- Cl5NNd2Pr2 (C2/m): r2SCAN+rVV10 cell volume per atom 25.0 Å3/atom
- CsFeH6In (P312): r²SCAN shortest Fe–H distance 1.57 Å, shortest In–H distance 2.07 Å, shortest Cs–H distance 2.81 Å
- GeLaPt (P-6m2): r²SCAN hyperbolic window width 0.00 eV, ⟨ε2^inter⟩ (800–2500 nm) 34
- HfLa3P5 (P63/mcm): r²SCAN reflectance at 450 nm 42 %, reflectance at 550 nm 44 %, reflectance at 633 nm 42 %, reflectance at 650 nm 42 %